DFT results

DFT (r2SCAN) gives Ir2Au (space group I4/mmm, no. 139) (on the lattice of Ir2Pt) an ab-plane electron-phonon resistivity at 300 K of 12.32 μΩ·cm, a phonon-limited resistivity along the c axis at 300 K of 11.26 μΩ·cm, an electron-phonon coupling parameter of 0.451 and an electron mean free path at 300 K of 6.990 nm.